Simulation summary

When cubic As3Ca4Na4P (space group P-43m, #215) is calculated with DFT-PBEsol, the mean electron effective mass is 0.23 m_e. We ran DFT-r2SCAN on monoclinic La2NbSe8Ta (space group C2, #5) and found that its mean electron effective mass is 0.46 m_e.